Q: What does r2SCAN give for Zn→Al substitution (Zn in place of Al) at the Σ3 (112)[1-10] symmetric tilt GB in CsCl-structure NiAl (most compressed Al substitutional site, solute coverage 1/0.80 nm⁻²) (remark: not checked against measurements)?
A: The solute segregation energy, referenced to a substitutional site in bulk NiAl (negative values favour segregation) is 0.01 eV.